Cs2ZnGeS4 (Fddd, orthorhombic) by r2SCAN+rVV10 shifted to the HSE06 gap => static refractive index n(0) 1.99, high-frequency dielectric constant 3.95, refractive index at 589 nm 2.04, zero-frequency electronic birefringence Δn(0) 0.109, 589 nm birefringence 0.119, Abbe value 24
La3NbO7 (C2221, orthorhombic) by r2SCAN + SOC => SOC-corrected r2SCAN band gap 3.47 eV [experimental value: La3NbO7 (phase not stated): band gap = 3.9 eV (powder)]
Cs2AlPu3O12 (R-3m, rhombohedral) by r2SCAN shifted to the HSE06 gap => theoretical onset energy in excess of the band gap Eg 0.02 eV, direct absorption edge (α = 10 μm⁻¹) 2.68 eV, coefficient of direct absorption for 589 nm light 0.00 per μm, maximum theoretical PV efficiency for a 0.5-micrometer-thick absorber (direct absorption only) 10.3 %
ScCo3Ru3P4 (P-6m2) by r2SCAN meta-GGA => Sc 3d partial density of states at the Fermi level per eV per Sc atom 0.37, Co 3d partial density of states at the Fermi level per eV per Co atom 0.65, Ru 4d partial density of states at the Fermi level per eV per Ru atom 0.67, P 3p partial density of states at the Fermi level per eV per P atom 0.14
CaCo3O(PO4)3 (P21/m) by r2SCAN+U => per-atom electron population of the occupied Co(3d) states 6.8, occupied Co 3d band centre relative to the VBM -4.74 eV, per-atom electron population of the occupied P(3p) states 1.0, occupied P 3p band centre relative to the VBM -5.25 eV, per-atom electron population of the occupied O(2p) states 5.1, occupied O 2p band centre relative to the VBM -3.08 eV
RhCu6Au2 (P6/mmm, hexagonal) by r2SCAN meta-GGA => Rh spin moment magnitude (with SOC) 0.46 μB
Ag2TeS (C2) by r2SCAN meta-GGA => per-atom electron population of the occupied Ag(4d) states 9.7, centroid of the occupied Ag 4d PDOS (EF = 0) -4.44 eV, per-atom electron population of the occupied Te(5s) states 1.9, centroid of the occupied Te 5s PDOS (EF = 0) -11.56 eV, per-atom electron population of the occupied Te(5p) states 4.4, centroid of the occupied Te 5p PDOS (EF = 0) -2.99 eV
Sc2VRu5B2 (P4/mbm, tetragonal) by r2SCAN meta-GGA => imaginary part of the interband dielectric function at 3 eV 23, imaginary part of the interband dielectric function at 5 eV 11
Ca5AgO6 (C2/m, monoclinic) by r2SCAN meta-GGA => magnetization M 0.0 μB/atom
Na2PdSeS (Cmc21, orthorhombic) by r2SCAN meta-GGA => conduction-band effective mass along a 0.27 mₑ, electron effective mass along c 1.2 mₑ, electron effective mass me* along the b direction 5.3 mₑ
V3Rh2Pt (Imma) by r2SCAN meta-GGA => g(EF) 0.79 per eV per atom
MgPt4Al3 (Pmma) by r2SCAN meta-GGA => absorption cross section per unit volume of a small sphere in water from 400 to 700 nm 19 μm²/μm³, absorption cross section per unit volume of a small sphere in water from 700 to 1350 nm 5.2 μm²/μm³
CaY4Au5 (P4/mmm, tetragonal) by r2SCAN meta-GGA => volume per atom 23 A^3/atom
RaPtPoO6 (P312, trigonal) by HSE06 hybrid DFT => theoretical smallest direct band-gap energy Eg,dir 2.67 eV, theoretical E_gap with SO coupling 2.11 eV, theoretical min. direct gap (incl. SOC) 2.44 eV
Sr2Rh3AgBi4 (P-4m2, tetragonal) by r2SCAN+rVV10 => enthalpy of formation -0.4 eV atom⁻¹
CdRhF6 (R-3) by r2SCAN meta-GGA => magnetic moment on the rhodium atom 0.58 μB, magnetic moment on the fluorine atom 0.04 μB